Calculated properties

* initially bare (110)-oriented InP after a surface uptake of 8.2 × 10¹⁴ HBr/cm², 1.47 nm² surface cell: r2SCAN+rVV10 (remark: a rebuilt layer, which a real surface needn't reach; from a provisional projection) avg. ICOHP(In–P) before modification (intact back bonds, lifted surface In bound to 3 added Br) -5.06 eV, average ICOHP of the intact In–P back bonds after modification for a lifted surface In atom bonded to 3 added Br -5.05 eV